First-principles data

When Al2GaInSc2N6 [C2, no. 5] (C2 ordering, 57% unlike pairs) is calculated with GGA-PBE (remark: doubtful: it includes the strain energy of another functional's geometry), the energy relative to the C2 order with 71% unlike pairs is -7.597 meV/atom.